Relaxed structures from a DFT study of As on Mg's site in MgZnO2 (Pmc21)

They can include metastable forms and reference structures, such as a clean host or a free molecule. Learned potentials proposed many of the starting structures, and made any amorphous part.

A periodic cell (AsMg15O32Zn16, charge +2, net moment 1 μB), relaxed in HSE06 with forces of up to 0.14 eV/Å left:
64
Lattice="-6.5291 5.614 5.1527 -6.5291 5.614 -5.1527 -6.5291 -5.614 5.1527" pbc="T T T"
Mg -6.526 4.651 -2.544
O -8.157 3.756 -2.013
O -4.896 3.757 -2.014
O -9.785 6.541 -1.99
Zn -11.317 9.307 -0.052
Mg -9.725 0.922 -0.038
Mg -3.327 0.921 -0.038
Mg -6.526 0.969 -0.01
Zn -11.428 3.842 -0.047
Zn -8.15 3.751 -0.02
Zn -4.902 3.75 -0.02
Mg -9.789 6.562 -0.007
As -13.055 0.951 0.063
O -11.471 1.819 0.508
O -13.056 10.403 0.531
O -8.161 1.878 0.576
O -4.891 1.878 0.576
O -13.055 4.698 0.6
O -9.795 4.685 0.579
O -6.526 4.717 0.616
O -11.421 7.483 0.579
Mg -6.526 -0.936 2.543
Mg -9.797 4.652 2.547
Mg -9.792 -0.946 2.569
Mg -3.26 -0.946 2.569
Zn -8.15 1.864 2.558
Zn -4.902 1.864 2.558
Mg -6.526 4.609 2.57
Mg -13.055 4.67 2.578
Zn -14.671 7.483 2.569
Zn -11.439 7.483 2.569
Zn -14.698 1.873 2.653
Zn -11.412 1.872 2.652
O -8.149 -1.863 3.148
O -4.903 -1.863 3.148
O -13.055 0.919 3.148
O -14.686 3.742 3.142
O -11.424 3.742 3.143
O -9.795 0.927 3.163
O -6.526 0.923 3.17
O -8.164 3.757 3.153
O -4.889 3.757 3.153
O -16.319 6.523 3.16
O -13.055 6.536 3.171
O -9.791 6.523 3.16
Zn -8.153 -1.772 5.106
Mg -13.055 0.949 5.131
Mg -9.793 0.948 5.146
Mg -6.526 0.969 5.14
Zn -14.666 3.75 5.139
Zn -11.445 3.749 5.139
Zn -8.265 3.693 5.101
O -8.108 -3.796 5.66
O -9.786 -0.93 5.732
O -14.673 1.854 5.746
O -11.438 1.854 5.746
O -8.161 1.868 5.731
O -16.308 4.694 5.748
O -13.055 4.705 5.732
O -9.804 4.694 5.748
Mg -9.784 -0.962 7.7
Zn -14.78 1.916 7.694
Zn -11.33 1.916 7.694
O -13.056 0.91 8.581

A periodic cell (AsMg15O32Zn16, charge +3), relaxed in DD-RSH-CAM with forces of up to 0.35 eV/Å left:
64
Lattice="-6.5291 5.614 5.1527 -6.5291 5.614 -5.1527 -6.5291 -5.614 5.1527" pbc="T T T"
Mg -9.781 4.678 -2.574
Mg -6.526 4.675 -2.49
O -8.153 3.766 -2.01
O -4.899 3.766 -2.01
O -9.778 6.542 -1.978
Zn -11.444 3.891 -0.052
Zn -11.258 9.279 -0.056
Mg -9.743 0.904 -0.03
Mg -3.31 0.905 -0.03
Mg -6.527 0.972 0.006
Zn -8.156 3.742 -0.014
Zn -4.897 3.741 -0.014
Mg -9.794 6.545 0.004
O -11.665 1.716 0.486
O -8.188 1.867 0.581
O -4.865 1.866 0.581
O -13.055 4.709 0.614
O -9.806 4.671 0.592
O -6.526 4.7 0.629
O -11.42 7.48 0.592
O -13.056 10.564 0.565
Mg -6.526 -0.924 2.548
Mg -9.8 -0.935 2.579
Zn -8.154 1.857 2.564
Zn -4.898 1.857 2.564
Mg -6.526 4.565 2.565
Mg -13.055 4.687 2.591
Mg -9.796 4.66 2.555
Zn -14.663 7.485 2.59
Zn -11.447 7.485 2.59
Zn -14.683 1.875 2.76
Zn -11.427 1.875 2.76
O -14.686 3.752 3.146
O -11.424 3.753 3.147
O -8.151 -1.856 3.161
O -4.902 -1.856 3.161
O -13.055 0.923 3.197
O -9.803 0.929 3.176
O -6.526 0.926 3.182
O -8.166 3.757 3.17
O -4.886 3.757 3.169
O -16.323 6.527 3.181
O -13.055 6.54 3.193
O -9.787 6.527 3.181
As -6.524 -4.704 5.125
Zn -8.137 -1.724 5.101
Mg -6.526 0.98 5.147
Zn -8.324 3.664 5.097
Zn -14.657 3.766 5.149
Zn -11.453 3.765 5.15
Mg -13.055 0.934 5.172
Mg -9.787 0.931 5.157
O -7.915 -3.899 5.637
O -9.776 -0.944 5.744
O -14.681 1.854 5.738
O -11.43 1.854 5.739
O -8.161 1.866 5.745
O -13.055 4.712 5.747
O -16.306 4.698 5.766
O -9.804 4.698 5.765
Mg -9.785 -0.954 7.708
Zn -11.274 1.95 7.67
Zn -14.837 1.95 7.669
O -13.056 0.882 8.592

A periodic cell (AsMg15O32Zn16, charge +2, net moment 1 μB), relaxed in DD-RSH-CAM with forces of up to 0.17 eV/Å left:
64
Lattice="-6.5291 5.614 5.1527 -6.5291 5.614 -5.1527 -6.5291 -5.614 5.1527" pbc="T T T"
Mg -6.526 4.668 -2.542
O -8.151 3.767 -2.016
O -4.901 3.767 -2.016
O -9.783 6.544 -1.983
Mg -9.711 0.904 -0.056
Mg -3.341 0.904 -0.056
Zn -11.425 3.837 -0.053
Zn -11.314 9.311 -0.056
Mg -6.526 0.962 -0.016
Zn -8.148 3.749 -0.012
Zn -4.904 3.749 -0.012
Mg -9.785 6.557 -0.003
As -13.055 0.969 0.111
O -11.441 1.805 0.47
O -13.056 10.439 0.509
O -8.16 1.866 0.568
O -4.892 1.866 0.568
O -13.055 4.696 0.592
O -9.796 4.684 0.576
O -6.526 4.717 0.639
O -11.422 7.482 0.57
Mg -6.526 -0.929 2.536
Mg -9.801 4.654 2.537
Mg -9.797 -0.934 2.563
Mg -3.255 -0.934 2.563
Zn -14.693 1.869 2.643
Zn -11.417 1.869 2.643
Zn -8.153 1.862 2.555
Zn -4.899 1.862 2.555
Mg -6.526 4.609 2.592
Mg -13.055 4.671 2.567
Zn -14.663 7.489 2.562
Zn -11.447 7.489 2.562
O -8.154 -1.847 3.14
O -4.898 -1.847 3.14
O -14.685 3.742 3.139
O -11.425 3.742 3.14
O -8.169 3.76 3.149
O -4.883 3.76 3.149
O -13.055 0.92 3.177
O -9.799 0.93 3.169
O -6.526 0.923 3.169
O -16.303 6.519 3.15
O -13.055 6.531 3.17
O -9.807 6.519 3.151
Zn -8.156 -1.777 5.099
Mg -9.796 0.942 5.149
Mg -6.526 0.964 5.134
Zn -14.662 3.738 5.142
Zn -11.448 3.738 5.142
Zn -8.268 3.697 5.096
Mg -13.055 0.942 5.151
O -8.138 -3.812 5.622
O -9.786 -0.93 5.729
O -8.16 1.868 5.723
O -16.302 4.69 5.746
O -13.055 4.704 5.729
O -9.808 4.689 5.746
O -14.672 1.846 5.766
O -11.438 1.846 5.767
Mg -9.781 -0.96 7.69
Zn -14.795 1.924 7.718
Zn -11.315 1.924 7.719
O -13.055 0.91 8.669

A periodic cell (AsMg15O32Zn16, charge +3), relaxed in HSE06 with forces of up to 0.16 eV/Å left:
64
Lattice="-6.5291 5.614 5.1527 -6.5291 5.614 -5.1527 -6.5291 -5.614 5.1527" pbc="T T T"
Mg -9.79 4.668 -2.571
Mg -6.525 4.658 -2.512
O -8.157 3.764 -2.015
O -4.894 3.764 -2.015
O -9.786 6.538 -1.985
Mg -9.749 0.923 -0.02
Mg -3.303 0.923 -0.02
Mg -6.526 0.988 0.012
Zn -8.148 3.742 -0.021
Zn -4.904 3.742 -0.02
Zn -11.44 3.883 -0.042
Mg -13.055 6.594 0.002
Mg -9.795 6.552 0
Zn -11.258 9.273 -0.05
O -11.638 1.729 0.502
O -8.186 1.873 0.589
O -4.865 1.874 0.59
O -13.055 4.706 0.623
O -9.797 4.673 0.588
O -6.526 4.715 0.614
O -11.42 7.475 0.603
O -13.055 10.546 0.553
Mg -6.526 -0.934 2.545
Mg -9.791 -0.947 2.582
Zn -8.144 1.864 2.57
Zn -4.907 1.864 2.57
Mg -6.525 4.572 2.552
Mg -13.055 4.677 2.599
Mg -9.79 4.653 2.554
Zn -14.667 7.48 2.6
Zn -11.442 7.48 2.6
Zn -14.689 1.876 2.753
Zn -11.42 1.876 2.751
O -14.691 3.755 3.144
O -11.419 3.754 3.144
O -8.143 -1.862 3.167
O -4.908 -1.862 3.168
O -13.055 0.915 3.17
O -9.794 0.924 3.167
O -6.525 0.915 3.188
O -8.159 3.764 3.174
O -4.892 3.764 3.175
O -16.33 6.518 3.184
O -13.055 6.532 3.198
O -9.78 6.517 3.184
As -6.53 -4.686 5.131
Zn -8.141 -1.731 5.11
Mg -13.055 0.948 5.149
Zn -8.323 3.66 5.102
Zn -14.66 3.764 5.146
Zn -11.45 3.765 5.146
Mg -9.787 0.939 5.151
O -7.946 -3.882 5.656
O -9.783 -0.94 5.741
O -14.679 1.853 5.736
O -11.43 1.854 5.736
O -13.055 4.72 5.74
O -8.161 1.862 5.755
O -16.307 4.705 5.767
O -9.804 4.705 5.768
Mg -9.792 -0.96 7.706
Zn -14.832 1.946 7.666
Zn -11.28 1.946 7.666
O -13.054 0.881 8.569

A periodic cell (AsMg15O32Zn16, charge +2, atomic moments summing to 0.8 μB), relaxed in HSE06 with forces of up to 0.14 eV/Å left:
64
Lattice="-6.5291 5.614 5.1527 -6.5291 5.614 -5.1527 -6.5291 -5.614 5.1527" pbc="T T T"
Mg -6.527 4.649 -2.547
O -8.157 3.759 -2.018
O -4.895 3.759 -2.018
O -9.789 6.536 -1.987
Zn -11.32 9.307 -0.051
Mg -9.724 0.921 -0.038
Mg -3.327 0.921 -0.038
Mg -6.526 0.97 -0.01
Zn -11.426 3.843 -0.045
Zn -8.148 3.752 -0.02
Zn -4.904 3.752 -0.021
Mg -9.789 6.561 -0.008
As -13.055 0.954 0.067
O -11.465 1.819 0.508
O -13.056 10.404 0.533
O -8.16 1.875 0.573
O -4.891 1.875 0.574
O -13.055 4.7 0.605
O -9.792 4.689 0.583
O -6.526 4.723 0.617
O -11.421 7.477 0.577
Mg -6.526 -0.936 2.543
Mg -9.795 4.653 2.547
Mg -9.791 -0.948 2.568
Mg -3.262 -0.948 2.568
Zn -8.148 1.864 2.558
Zn -4.904 1.865 2.559
Mg -6.527 4.614 2.568
Mg -13.055 4.67 2.58
Zn -14.672 7.48 2.57
Zn -11.438 7.48 2.57
Zn -14.701 1.873 2.654
Zn -11.409 1.872 2.653
O -8.148 -1.861 3.146
O -4.904 -1.861 3.146
O -13.055 0.915 3.143
O -14.688 3.747 3.14
O -11.423 3.746 3.14
O -9.792 0.922 3.165
O -6.526 0.918 3.175
O -8.162 3.762 3.15
O -4.891 3.762 3.15
O -16.32 6.519 3.162
O -13.055 6.532 3.175
O -9.79 6.519 3.163
Zn -8.153 -1.771 5.108
Mg -9.792 0.947 5.145
Mg -13.055 0.95 5.125
Mg -6.526 0.966 5.141
Zn -8.263 3.693 5.102
Zn -14.667 3.751 5.14
Zn -11.444 3.751 5.14
O -8.115 -3.796 5.661
O -9.789 -0.926 5.735
O -14.672 1.851 5.741
O -11.438 1.85 5.74
O -8.16 1.863 5.729
O -13.055 4.709 5.734
O -16.31 4.698 5.752
O -9.802 4.698 5.752
Mg -9.786 -0.961 7.7
Zn -14.778 1.914 7.693
Zn -11.333 1.913 7.693
O -13.056 0.908 8.579

A periodic cell (AsMg15O32Zn16, charge +1), relaxed in HSE06 with forces of up to 0.27 eV/Å left:
64
Lattice="-6.5291 5.614 5.1527 -6.5291 5.614 -5.1527 -6.5291 -5.614 5.1527" pbc="T T T"
O -6.527 4.905 -4.398
Mg -6.526 4.693 -2.348
O -8.191 3.741 -2.034
O -4.861 3.742 -2.034
O -9.817 6.519 -2.003
Zn -8.212 3.71 -0.052
Zn -4.84 3.71 -0.052
Mg -9.825 0.957 0.01
Mg -6.526 0.981 0.015
Mg -3.228 0.956 0.011
Zn -11.451 3.766 0
Mg -9.851 6.55 -0.035
Zn -11.387 9.348 0.002
O -6.526 4.565 0.428
O -8.203 1.848 0.587
O -4.85 1.848 0.587
O -13.055 4.703 0.601
O -9.822 4.674 0.602
O -11.456 7.491 0.584
O -11.622 1.754 0.689
Mg -6.526 4.613 2.405
Mg -9.771 -0.962 2.558
Mg -6.526 -0.971 2.57
Mg -3.282 -0.963 2.558
Zn -8.146 1.883 2.573
Zn -4.906 1.883 2.573
Mg -13.055 4.68 2.574
Mg -9.763 4.677 2.578
Zn -14.691 7.465 2.583
Zn -11.418 7.465 2.583
Zn -14.661 1.86 2.816
Zn -11.449 1.86 2.815
O -9.764 0.906 3.149
O -14.701 3.79 3.12
O -11.41 3.789 3.12
O -8.152 -1.891 3.182
O -4.901 -1.891 3.182
O -6.526 0.906 3.166
O -8.12 3.779 3.18
O -4.932 3.78 3.18
O -16.355 6.547 3.197
O -13.055 6.537 3.195
O -9.754 6.546 3.198
O -13.055 0.93 3.365
As -6.526 -4.7 5.104
Mg -9.731 0.935 5.118
Mg -6.526 0.957 5.131
Zn -14.692 3.805 5.116
Zn -11.419 3.805 5.116
Zn -8.13 -1.849 5.152
Zn -8.195 3.733 5.155
Mg -13.055 0.966 5.401
O -14.805 1.925 5.593
O -11.305 1.925 5.593
O -8.125 1.876 5.737
O -16.343 4.725 5.747
O -9.769 4.724 5.747
O -7.959 -3.861 5.842
O -9.759 -0.94 5.754
O -13.056 4.716 5.755
O -13.055 0.919 7.482
Zn -14.725 1.891 7.593
Zn -11.385 1.891 7.592
Mg -9.818 -0.937 7.731

A periodic cell (AsMg15O32Zn16, charge +3), relaxed in DD-RSH-CAM:
64
Lattice="-6.5291 5.614 5.1527 -6.5291 5.614 -5.1527 -6.5291 -5.614 5.1527" pbc="T T T"
Mg -9.785 4.684 -2.572
Mg -6.533 4.677 -2.506
O -8.159 3.761 -2.02
O -4.901 3.774 -2.02
O -9.782 6.545 -1.969
Mg -9.752 0.902 -0.033
Mg -3.303 0.905 -0.031
Mg -6.521 0.991 0.011
Zn -8.173 3.739 -0.019
Zn -11.463 3.841 -0.037
Zn -4.903 3.756 -0.022
Mg -9.794 6.529 0.009
Zn -11.248 9.244 -0.048
O -11.658 1.706 0.486
O -8.194 1.865 0.574
O -4.855 1.878 0.577
O -13.062 4.699 0.616
O -9.822 4.653 0.591
O -6.538 4.708 0.625
O -11.419 7.454 0.6
O -13.058 10.553 0.557
Mg -9.798 -0.931 2.58
Mg -6.526 -0.91 2.557
Zn -8.151 1.855 2.558
Zn -4.878 1.882 2.565
Mg -6.533 4.573 2.563
Mg -13.057 4.693 2.585
Mg -9.794 4.666 2.552
Zn -14.662 7.464 2.597
Zn -11.425 7.486 2.6
Zn -14.695 1.884 2.771
Zn -11.406 1.891 2.782
O -14.689 3.769 3.145
O -11.425 3.771 3.146
O -8.147 -1.848 3.162
O -4.906 -1.843 3.165
O -13.052 0.927 3.187
O -9.792 0.929 3.183
O -6.515 0.936 3.18
O -8.172 3.757 3.171
O -4.888 3.772 3.176
O -16.337 6.531 3.178
O -13.043 6.537 3.202
O -9.764 6.53 3.18
As -6.526 -4.71 5.128
Zn -8.132 -1.769 5.112
Mg -6.523 0.963 5.143
Zn -8.345 3.622 5.101
Zn -11.466 3.796 5.148
Mg -13.057 0.94 5.16
Mg -9.787 0.914 5.16
Zn -14.647 3.798 5.151
O -7.924 -3.91 5.639
O -9.773 -0.959 5.744
O -14.683 1.863 5.722
O -11.427 1.863 5.722
O -8.159 1.835 5.752
O -16.311 4.697 5.768
O -13.056 4.736 5.76
O -9.803 4.697 5.768
Mg -9.791 -0.946 7.705
Zn -14.813 1.957 7.658
Zn -11.275 1.974 7.656
O -13.053 0.884 8.589

A periodic cell (AsMg15O32Zn16, charge +2, atomic moments summing to 0.8 μB), relaxed in DD-RSH-CAM with forces of up to 0.11 eV/Å left:
64
Lattice="-6.5291 5.614 5.1527 -6.5291 5.614 -5.1527 -6.5291 -5.614 5.1527" pbc="T T T"
Mg -6.532 4.664 -2.536
O -8.16 3.76 -2.019
O -4.899 3.773 -2.018
O -9.782 6.538 -1.975
Mg -9.72 0.898 -0.055
Zn -11.337 9.314 -0.061
Mg -3.333 0.904 -0.05
Mg -6.519 0.97 -0.017
Zn -8.173 3.74 -0.012
Zn -11.454 3.824 -0.046
Zn -4.906 3.762 -0.015
Mg -9.786 6.553 0.002
As -13.06 0.958 0.105
O -11.446 1.8 0.469
O -13.059 10.435 0.52
O -8.164 1.855 0.565
O -4.883 1.874 0.568
O -13.061 4.702 0.61
O -9.815 4.676 0.576
O -6.539 4.717 0.627
O -11.419 7.482 0.574
Mg -6.523 -0.925 2.537
Mg -9.8 4.655 2.535
Mg -9.793 -0.935 2.567
Mg -3.262 -0.94 2.568
Zn -8.145 1.847 2.554
Zn -14.704 1.873 2.648
Zn -11.396 1.883 2.634
Zn -4.88 1.878 2.561
Mg -6.534 4.611 2.577
Mg -13.056 4.679 2.581
Zn -14.675 7.474 2.561
Zn -11.415 7.494 2.572
O -4.906 -1.854 3.141
O -8.147 -1.849 3.14
O -14.69 3.75 3.141
O -11.423 3.751 3.139
O -8.17 3.755 3.138
O -4.889 3.773 3.143
O -13.051 0.924 3.157
O -9.794 0.928 3.173
O -6.513 0.92 3.173
O -16.318 6.515 3.153
O -13.047 6.538 3.17
O -9.785 6.514 3.157
Zn -8.143 -1.784 5.107
Mg -13.058 0.943 5.133
Mg -9.797 0.942 5.15
Mg -6.522 0.963 5.138
Zn -8.249 3.7 5.089
Zn -11.437 3.756 5.144
Zn -14.665 3.762 5.151
O -8.135 -3.811 5.626
O -9.782 -0.932 5.728
O -8.16 1.864 5.719
O -13.05 4.714 5.732
O -14.669 1.848 5.758
O -11.445 1.845 5.754
O -16.316 4.687 5.751
O -9.795 4.689 5.751
Mg -9.783 -0.957 7.687
Zn -14.765 1.914 7.717
Zn -11.34 1.914 7.712
O -13.054 0.898 8.661

A periodic cell (AsMg15O32Zn16, charge +1), relaxed in DD-RSH-CAM with forces of up to 0.13 eV/Å left:
64
Lattice="-6.5291 5.614 5.1527 -6.5291 5.614 -5.1527 -6.5291 -5.614 5.1527" pbc="T T T"
O -6.528 4.924 -4.384
Mg -6.529 4.68 -2.35
O -8.198 3.739 -2.035
O -4.856 3.749 -2.03
O -9.816 6.511 -1.988
Zn -8.223 3.702 -0.056
Zn -4.843 3.707 -0.051
Mg -9.831 0.942 0.001
Mg -3.221 0.942 0.004
Mg -6.521 0.989 0.017
Zn -11.461 3.792 -0.006
Mg -9.844 6.54 -0.029
Zn -11.37 9.333 -0.004
O -6.534 4.536 0.441
O -8.214 1.84 0.577
O -4.834 1.846 0.582
O -13.053 4.721 0.605
O -9.826 4.669 0.608
O -11.448 7.482 0.585
O -11.647 1.73 0.699
Mg -6.528 4.632 2.413
Mg -9.771 -0.952 2.553
Mg -3.281 -0.957 2.553
Mg -6.524 -0.946 2.576
Zn -8.172 1.883 2.564
Zn -4.875 1.894 2.572
Mg -13.051 4.693 2.574
Mg -9.777 4.681 2.579
Zn -14.689 7.466 2.58
Zn -11.402 7.483 2.588
Zn -14.656 1.839 2.839
Zn -11.461 1.833 2.837
O -14.687 3.785 3.124
O -11.421 3.778 3.122
O -8.152 -1.878 3.177
O -4.9 -1.882 3.177
O -9.766 0.9 3.164
O -6.524 0.928 3.162
O -8.129 3.785 3.173
O -4.925 3.79 3.177
O -13.046 6.545 3.2
O -16.358 6.554 3.192
O -9.745 6.553 3.194
O -13.059 0.903 3.378
As -6.529 -4.712 5.133
Zn -8.12 -1.814 5.15
Mg -9.737 0.925 5.123
Mg -6.522 0.968 5.124
Zn -8.22 3.715 5.145
Zn -14.663 3.814 5.122
Zn -11.445 3.805 5.118
Mg -13.058 0.938 5.406
O -14.803 1.928 5.573
O -11.309 1.922 5.573
O -8.13 1.863 5.733
O -16.336 4.719 5.745
O -9.777 4.718 5.744
O -9.76 -0.945 5.761
O -13.053 4.733 5.769
O -7.937 -3.88 5.853
O -13.055 0.93 7.44
Zn -14.725 1.901 7.573
Zn -11.384 1.899 7.572
Mg -9.805 -0.931 7.732
